Within SevenNet-l3i5+D3(BJ) (machine-learned potential), Co_{Cu} in CZTS [I-42m, No. 121] (substituted fraction x = 1/8) is found to have an energy of substitution of 0.4 eV.
Within HSE, Cl_{Se} (site 2 of 2) in Pb7S4Se3 [C2/m, No. 12] (substituted fraction x = 1/9) is found to have an energy of substitution of -0.2 eV.